Simulation summary

- F in an interstitial position at the (101) twin GB of C54 TiSi2, Γ = 1/0.80 atoms/nm², orthorhombic axes labelled so that a < b < c: r2SCAN (remark: not checked against measurements) E_seg at the most stable site, relative to a bulk TiSi2 interstitial site (negative = bound) -0.33 eV